Computed values

| formula | space group | system | theory | result |
|---|---|---|---|---|
| rhombohedral NiHfO₃ | R3c | in the NiTiO₃ lattice | DFT-HSE06 | calculated smallest direct gap 5.310 eV; largest spin moment on one atom 1.641 μB |
| tetragonal SrC2 | I4/mmm | +3% uniaxial strain along [110] | DFT-PBE | lowest optical phonon at the zone centre (negative if imaginary) 139.0 cm⁻¹ |